First-principles data

## ZnF₂(101), reaction Zn* + 2 F* → Zn vacancy + ZnF2(g) at a top Zn atom (originally bonded to 5 F), 1.32 nm² cell
HSE06-D3(BJ)//r2SCAN+rVV10 results
remark: not checked against measurements
desorption energy of the etch product: 3.49 eV

## fluorinated bixbyite In₂O₃(111), F areal density 3.4 × 10¹⁴ cm⁻², reaction In(CH3COO)2* + F* → In vacancy + InF(CH3COO)2(g) at a top In atom (originally bonded to 3 O and 3 F), 1.78 nm² cell
RPBE//r2SCAN+rVV10 results
remark: not checked against measurements; a state may be metastable
desorption energy of the etch product: 2.11 eV